Computed values

ωB97M-V/SMD//B3LYP-D4 gives hydrolytic cleavage of the aluminum–antimony bond of the AlSb model compound AlCl2(H2O)-SbH2 by H3O⁺ in aqueous acid (3 additional explicit water molecules, 1 M etchant, hydrolysis) (remark: this method missed its lab check; includes the metal's uptake of water; the metal may hold too few waters) a Gibbs free energy of the reactant complex relative to the separated reactants at 25 °C of 24.2 kJ mol⁻¹, a G_rel(TS) referenced to separated reactants, Al-Sb bond cleavage plus H transfer, 25 °C of 39.9 kJ mol⁻¹ and a Gibbs energy ΔG of the post-reactive complex relative to the reactants at infinite separation (25 °C) of -94.9 kJ mol⁻¹. ωB97M-V/C-PCM//B3LYP-D4 gives aqueous-phase scission of the aluminum–phosphorus bond in AlCl2(H2O)-PH2 (a molecular model for AlP) by the OH⁻ ion (3 additional explicit water molecules, 1 M etchant, hydrolysis) (remark: this method missed its lab check; includes the metal's uptake of water; the metal may hold too few waters) a Gibbs free energy of the reactant complex relative to the separated reactants at 25 °C of -99.1 kJ mol⁻¹, a G_rel(TS) referenced to separated reactants, Al-P bond cleavage plus H transfer, 25 °C of -58.4 kJ mol⁻¹ and a Gibbs energy ΔG of the post-reactive complex relative to the reactants at infinite separation (25 °C) of -179.6 kJ mol⁻¹. ωB97M-V/C-PCM//B3LYP-D4 predicts that the aqueous oxidation of the Si-H bond of Si(OSiH3)2(SiH3)-H (a cluster model of silicon's native oxide) by peracetic acid with HF (3 further explicit waters, etchant at 1 mol/L, its parts already together, multistep oxidation) (remark: this method missed its lab check) has a Gibbs free energy of the reactant complex relative to the separated reactants at 25 °C of 36.8 kJ mol⁻¹, a free energy of TS1 (Si–O formation with H transfer) relative to the isolated reactants at 25 °C of 73.7 kJ mol⁻¹, a ΔG(INT) vs. separated reactants (adduct, 25 °C) of 74.6 kJ mol⁻¹, a ΔG(TS2) relative to separated reactants at 25 °C, H–O forms, Si–H breaks, O–O breaks and 2 H transfers of 112.6 kJ mol⁻¹ and a Gibbs energy ΔG of the post-reactive complex relative to the reactants at infinite separation (25 °C) of -434.8 kJ mol⁻¹. LC-ωPBE-D3(BJ)/SMD//B3LYP-D4 gives the Si-C bond-breaking step in the aqueous etch of Si(OH)2F-CH3 (cluster model of an organosilicate low-k dielectric) by water aided by ethylenediamine (3 extra explicit H2O, [etchant] = 1 M, associative pathway) (remark: this method missed its lab check) a Gibbs free energy of the reactant complex relative to the separated reactants at 25 °C of -1.9 kJ mol⁻¹, a relative Gibbs free energy of TS1 (Si-O bond forming and 2 H transfers, 25 °C, separated reactants set to zero) of 51.4 kJ mol⁻¹, a ΔG(INT) vs. separated reactants (adduct, 25 °C) of 26.3 kJ mol⁻¹, a G_rel of TS2 (Si–C scission + 2 H transfers, 25 °C, zero at isolated reactants) of 137.7 kJ mol⁻¹ and a Gibbs energy ΔG of the post-reactive complex relative to the reactants at infinite separation (25 °C) of -90.5 kJ mol⁻¹. r2SCAN-D4/SMD//B3LYP-D4 predicts that the B-O bond-breaking step in the etching of borosilicate glass by aqueous H3PO4 + H3O⁺ (cluster model B(OH)F-OSi(OH)3) (associative reaction path, 1 M etchant as a preformed complex, 3 added explicit waters) (remark: this method missed its lab check) has a Gibbs free energy of the reactant complex relative to the separated reactants at 25 °C of 18.1 kJ mol⁻¹, a G(TS1) − G(separated reactants) for B–O formation at 25 °C of 35.4 kJ mol⁻¹, a ΔG(INT) vs. separated reactants (adduct, 25 °C) of 13.0 kJ mol⁻¹, a Gibbs free energy ΔG at 25 °C of the second transition state, in which the B–O bond breaks and H is transferred, referenced to infinitely separated reactants of 50.6 kJ mol⁻¹ and a Gibbs energy ΔG of the post-reactive complex relative to the reactants at infinite separation (25 °C) of 33.1 kJ mol⁻¹. LC-ωPBE-D3(BJ)/SMD//B3LYP-D4 predicts that hydrolytic cleavage of the gallium–nitrogen bond of the GaN model compound Ga(OH)F(H2O)-NHGa(OH)2(H2O) by H3O⁺ in aqueous acid (3 additional explicit water molecules, 1 M etchant, hydrolysis) (remark: this method missed its lab check; includes the metal's uptake of water; the metal may hold too few waters; forms with a further bridge, which can be much lower, were left out) has a Gibbs free energy of the reactant complex relative to the separated reactants at 25 °C of -12.3 kJ mol⁻¹, a G_rel(TS) referenced to separated reactants, Ga-N bond cleavage plus H transfer, 25 °C of 55.6 kJ mol⁻¹ and a Gibbs energy ΔG of the post-reactive complex relative to the reactants at infinite separation (25 °C) of -25.0 kJ mol⁻¹. DLPNO-CCSD(T)/CBS//B3LYP-D4 plus ωB97M-V/SMD solvation gives HF attack on a Si(OSiH3)2(OH)-OSiH3 cluster representing SiO2 with Si–O bond rupture in aqueous medium (3 extra explicit H2O, [etchant] = 1 M, associative pathway) (remark: this method missed its lab check) a Gibbs free energy of the reactant complex relative to the separated reactants at 25 °C of 28.2 kJ mol⁻¹. LC-ωPBE-D3(BJ)/SMD//B3LYP-D4 gives rupture of the Si-N bond of Si(OH)3-NHSi(OH)3 (cluster model of silicon nitride) in aqueous solution by the anion HO2⁻ with its O-O bond kept (3 extra explicit H2O, [etchant] = 1 M, associative pathway) (remark: this method missed its lab check) a Gibbs free energy of the reactant complex relative to the separated reactants at 25 °C of -13.3 kJ mol⁻¹, a G(TS1) − G(separated reactants) for Si–O formation at 25 °C of 26.3 kJ mol⁻¹, a relative Gibbs energy of intermediate 1 (adduct, 25 °C, separated reactants = 0) of 6.4 kJ mol⁻¹, a ΔG‡(TS2, H transfer) measured from the separated reactants at 25 °C of 31.6 kJ mol⁻¹, a G_rel of intermediate 2 (adduct, 25 °C, reference: reactants at infinite separation) of -0.4 kJ mol⁻¹ and a Gibbs energy ΔG of the Si–N bond-breaking transition state TS3 at 25 °C referenced to infinitely separated reactants of 11.1 kJ mol⁻¹. PBE0-D3(BJ)/SMD//B3LYP-D4 predicts that the aqueous cleavage of the Al-P bond of Al(OH)2(H2O)-PH2 (a cluster model of AlP) by HCl (3 further explicit waters, etchant at 1 mol/L, its parts already together, a path on which the metal first binds the new group) (remark: this method missed its lab check; includes the metal's uptake of water; the metal may hold too few waters) has a Gibbs free energy of the reactant complex relative to the separated reactants at 25 °C of -30.7 kJ mol⁻¹, a G(TS1) − G(separated reactants) for Al–Cl formation at 25 °C of -5.6 kJ mol⁻¹, a free energy of intermediate 1 (bond not yet cleaved, new ligand other than water bound to the metal) at 25 °C with respect to the separated reactants of -36.4 kJ mol⁻¹, a ΔG‡(TS2, H transfer) measured from the separated reactants at 25 °C of 0.0 kJ mol⁻¹, a Gibbs free energy of the second intermediate (bond intact, new non-water ligand on the metal) relative to the separated reactants at 25 °C of -62.7 kJ mol⁻¹ and a Gibbs energy ΔG of the post-reactive complex relative to the reactants at infinite separation (25 °C) of -94.9 kJ mol⁻¹. r2SCAN-D4/SMD//B3LYP-D4 predicts that the NH3-assisted hydrolysis of the Si-H bond of Si(OSiH3)2(SiH3)-H in aqueous solution (cluster model of silicon's native oxide) (3 extra explicit H2O, [etchant] = 1 M, associative pathway) (remark: this method missed its lab check) has a Gibbs free energy of the reactant complex relative to the separated reactants at 25 °C of 33.8 kJ mol⁻¹, a free energy of TS1 (Si–O formation with H transfer) relative to the isolated reactants at 25 °C of 37.9 kJ mol⁻¹, a ΔG(INT) vs. separated reactants (adduct, 25 °C) of 24.0 kJ mol⁻¹, a G(TS2) − G(separated reactants) for the Si–H bond-breaking and H-transfer step at 25 °C of 41.9 kJ mol⁻¹ and a Gibbs energy ΔG of the post-reactive complex relative to the reactants at infinite separation (25 °C) of -90.0 kJ mol⁻¹. PBE0-D3(BJ)/SMD//B3LYP-D4 predicts that HF attack on a Si(GeH3)(OH)2-GeH3 cluster representing SiGe with Si–Ge bond rupture in aqueous medium (4 extra explicit H2O, [etchant] = 1 M, associative pathway) (remark: this method missed its lab check) has a Gibbs free energy of the reactant complex relative to the separated reactants at 25 °C of 17.3 kJ mol⁻¹, a relative Gibbs free energy of TS1 (Si-F bond forming and 3 H transfers, 25 °C, separated reactants set to zero) of 54.7 kJ mol⁻¹, a relative Gibbs energy of intermediate 1 (adduct, 25 °C, separated reactants = 0) of 46.2 kJ mol⁻¹, a Gibbs free energy change ΔG on going from the separated reactants to the second TS (Si–Ge scission) at 25 °C of 51.1 kJ mol⁻¹, a ΔG(separated reactants → Int2) at 25 °C, with the bond cleaved and a new substituent on the central atom of 38.3 kJ mol⁻¹ and a Gibbs energy ΔG of the post-reactive complex relative to the reactants at infinite separation (25 °C) of -76.8 kJ mol⁻¹. ωB97M-V/SMD//B3LYP-D4 gives the aqueous cleavage of the Ga-O bond of Ga(OH)2(H2O)-OIn(OH)2(H2O) (a cluster model of an oxide of In, Ga, Zn or Sn, such as IGZO or ITO) by oxalic acid (3 extra explicit H2O, [etchant] = 1 M, incoming ligand coordinates to the metal first) (remark: this method missed its lab check; includes the metal's uptake of water; the metal may hold too few waters; forms with a further bridge, which can be much lower, were left out) a Gibbs free energy of the reactant complex relative to the separated reactants at 25 °C of -42.9 kJ mol⁻¹, a G(TS1) − G(separated reactants) for Ga–O formation at 25 °C of -36.4 kJ mol⁻¹, a G_rel of the intermediate after coordination of a new non-water ligand to the metal and before bond cleavage (25 °C, reference: separated reactants) of -75.0 kJ mol⁻¹, a Gibbs free energy change ΔG on going from the separated reactants to the second TS (Ga–O scission) at 25 °C of -20.5 kJ mol⁻¹ and a Gibbs energy ΔG of the post-reactive complex relative to the reactants at infinite separation (25 °C) of -39.6 kJ mol⁻¹. ωB97M-V/SMD//B3LYP-D4 predicts that attack of H2O2 on the oxidized tantalum nitride surface model TaO(OH)2-NHTaO(OH)2 in water that cleaves Ta–N and leaves O–O intact (3 extra explicit H2O, [etchant] = 1 M, incoming ligand coordinates to the metal first) (remark: this method missed its lab check; includes the metal's uptake of water; the metal may hold too few waters; forms with a further bridge, which can be much lower, were left out) has a Gibbs free energy of the reactant complex relative to the separated reactants at 25 °C of -99.8 kJ mol⁻¹, a G(TS1) − G(separated reactants) for Ta–O formation at 25 °C of -94.5 kJ mol⁻¹, a free energy of intermediate 1 (bond not yet cleaved, new ligand other than water bound to the metal) at 25 °C with respect to the separated reactants of -114.1 kJ mol⁻¹, a Gibbs free energy of the second intermediate (bond intact, new non-water ligand on the metal) relative to the separated reactants at 25 °C of -115.2 kJ mol⁻¹ and a Gibbs energy ΔG of the Ta–N bond-breaking transition state TS3 at 25 °C referenced to infinitely separated reactants of -72.1 kJ mol⁻¹. LC-ωPBE-D3(BJ)/SMD//B3LYP-D4 predicts that hydrolytic cleavage of the silicon–carbon bond in SiF3-CH2Si(OH)3 (a molecular model for SiC or SiCO) by H3O⁺ in aqueous acid (3 extra explicit H2O, [etchant] = 1 M, associative pathway) (remark: this method missed its lab check; probably too high, as the hydronium must stay beside the bond) has a Gibbs free energy of the reactant complex relative to the separated reactants at 25 °C of 35.0 kJ mol⁻¹, a free energy of TS1 (Si–O formation with H transfer) relative to the isolated reactants at 25 °C of 111.7 kJ mol⁻¹, a ΔG(INT) vs. separated reactants (adduct, 25 °C) of 74.1 kJ mol⁻¹, a ΔG(isolated reactants → transition state 2) for Si–C cleavage accompanied by H transfer at 25 °C of 183.7 kJ mol⁻¹ and a Gibbs energy ΔG of the post-reactive complex relative to the reactants at infinite separation (25 °C) of -29.2 kJ mol⁻¹. LC-ωPBE-D3(BJ)/SMD//B3LYP-D4 predicts that the aqueous cleavage of the Si-N bond of SiCl(OH)2-NHSiH3 (a cluster model of nitride with leftover Cl) by two HF (associative reaction path, 1 M etchant as a preformed complex, 3 added explicit waters) (remark: this method missed its lab check) has a Gibbs free energy of the reactant complex relative to the separated reactants at 25 °C of 25.9 kJ mol⁻¹, a relative Gibbs free energy of TS1 (Si-F bond forming and 2 H transfers, 25 °C, separated reactants set to zero) of 53.5 kJ mol⁻¹, a relative Gibbs energy of intermediate 1 (adduct, 25 °C, separated reactants = 0) of 17.9 kJ mol⁻¹, a ΔG‡(TS2, H transfer) measured from the separated reactants at 25 °C of 18.3 kJ mol⁻¹, a G_rel of intermediate 2 (adduct, 25 °C, reference: reactants at infinite separation) of -12.8 kJ mol⁻¹ and a Gibbs energy ΔG of the Si–N bond-breaking transition state TS3 at 25 °C referenced to infinitely separated reactants of 9.8 kJ mol⁻¹. ωB97M-V/C-PCM//B3LYP-D4 predicts that the aqueous cleavage of the Al-O bond of AlF2(H2O)-OAl(OH)2(H2O) (a cluster model of Al2O3) by acid hydrolysis with H3O⁺ (3 further explicit waters, etchant at 1 mol/L, hydrolysis) (remark: this method missed its lab check; includes the metal's uptake of water; the metal may hold too few waters; forms with a further bridge, which can be much lower, were left out) has a Gibbs free energy of the reactant complex relative to the separated reactants at 25 °C of -61.0 kJ mol⁻¹, a ΔG‡ (Al–O cleavage, 25 °C, vs. separated reactants) of -20.4 kJ mol⁻¹ and a Gibbs energy ΔG of the post-reactive complex relative to the reactants at infinite separation (25 °C) of -43.3 kJ mol⁻¹.